Computed values

Task: estimate the PBE+U result for CaMn6O8 (Fm-3m).
Answer: unit-cell edge length a 9.668 Å

Q: What does DFT-PBE give for VO2 (P2_1/c, #14)?
A: The N(E) within ~0.4 eV of EF is 0.418 states/eV per atom, the spin polarisation of the electronic states near the Fermi level is 95.58 % and the largest local magnetic moment (spin contribution) is 1.053 μB.

Q: What does TPSS give for Ti3Co3GeSi2 (P-6, #174) (remark: doubtful: it includes the strain energy of another functional's geometry)?
A: The formation energy from the elements is -0.76 eV/atom.

Q: What does DFT (LDA) give for KCu3MnS4 (P-43m) (remark: doubtful: it includes the strain energy of another functional's geometry)?
A: The formation energy from the elements is -0.54 eV/atom.

Task: estimate the DFT-PBEsol result for YSc6InN8 (C2/m, #12) ((001) biaxial strain, ε = +1.5%).
Answer: maximum first-shell bond length around yttrium 2.377 Å and out-of-plane strain ε⊥ for the (001) orientation -0.814 %

Task: estimate the DFT-PBE result for TaW2 (Fmmm, #69).
Answer: unit-cell edge length a 3.216 Å, b lattice parameter 4.574 Å, lattice parameter c 13.63 Å, crystal density 18.18 g/cm^3, average nearest-neighbor distance ⟨dNN⟩ 2.750 Å and minimum first-shell distance around Ta 2.795 Å

Q: What does LAK give for InScO3 (P3m1, #156) (remark: doubtful)?
A: The hole effective mass (harmonic mean over directions) is 1.126 m₀.

Q: What does r²SCAN+rVV10 give for KNb4O5F (P4/mmm, #123)?
A: The calculated energy gap is 0.00 eV.

Task: estimate the rev-vdW-DF2 result for ordered InCl0.5I0.5 (Amm2, #38).
Answer: atomic volume 33.7 Å³ per atom

Task: estimate the GFN1-xTB (tight binding) result for ZrSi3C4 (P3m1, #156).
Answer: hole effective mass (harmonic mean over directions) 1.313 m₀

Task: estimate the MACE-MPA-0 (machine-learned potential) result for NaCrWS4 (P2/m).
Answer: lowest q = 0 optical phonon frequency ν_opt (minus sign if imaginary) -107.2 1/cm

Q: What does DFT-r2SCAN give for SnSiGeO6 (P1, #1) ((001) biaxial strain, ε = -1.5%)?
A: The maximum first-shell bond length around germanium is 1.752 Å and the out-of-plane strain ε⊥ for the (001) orientation is 0.721 %.